First-principles data

When a (001) thin film of Ni2PtF8 (film thickness ~8 Å, plane indexed on the ordered lattice, Cl replacing the outermost F atoms) is calculated with HISS, the magnetization M is 0.36 μ_B/atom.

We ran HSE06 on Ni8CuAu [C2/m] (remark: doubtful: the cell isn't fully relaxed) and found that its magnetization M is 0.74 μ_B/atom.

When a (110) film of RuPt3 (about 10 Å thick ({100} on the underlying cubic axes), with Au for the outermost Pt) is calculated with r2SCAN, the magnetization M is 0.37 μ_B/atom.

We ran r2SCAN on MnCoPt2Ni2(1 1 0) surface [P2/m] (d_slab = 13.7 Å) and found that its magnetization M is 1.38 μ_B/atom.

When Cr2GaN [R3m] is calculated with PBEsol, the magnetization M is 0.15 μ_B/atom.

When Y2MnGa3(10-10) surface [P6_3/mmc] (d_slab = 4.8 Å) is calculated with r2SCAN+rVV10, the magnetization M is 0.60 μ_B/atom.

We ran r2SCAN on the (010) surface of GdRu2B2 [Fddd] (8.9 Å film) and found that its magnetization M is 1.41 μ_B/atom.

When TbPtP(11-20) surface [P-6m2] (d_slab = 4.1 Å) is calculated with r2SCAN, the magnetization M is 2.00 μ_B/atom.

We ran PBEsol on FeSb2F8 [C2/m] and found that its magnetization M is 0.36 μ_B/atom.

When a (0001) film of Ti6Bi2N (about 14 Å thick (on the ordered crystal's own axes), with As for the outermost Bi) is calculated with r2SCAN, the magnetization M is 0.37 μ_B/atom.

When L21 PrAu2In is calculated with LDA+U (remark: doubtful: the cells may be in different spin or electronic states, so their differences needn't come from the stated change), the magnetization M is 0.54 μ_B/atom.

We ran r2SCAN on the (0 0 1) surface of silver iron oxide (AgFeO2) [C2/c] (d_slab = 7.4 Å) and found that its magnetization M is 1.12 μ_B/atom.

When ScVAu4 [P4/mmm] is calculated with PBEsol, the magnetization M is 0.24 μ_B/atom.

We ran r2SCAN+rVV10 on VNi6Ge6(10-11) surface [P6/mmm] (d_slab = 7.5 Å) and found that its magnetization M is 0.36 μ_B/atom.

We ran HSE03 on CoPd2PtNi8B4 [Cm] and found that its magnetization M is 0.22 μ_B/atom.

When the (11-20) surface of FeCo3Pd2 [P3m1] (7.8 Å film) is calculated with LDA, the magnetization M is 1.46 μ_B/atom.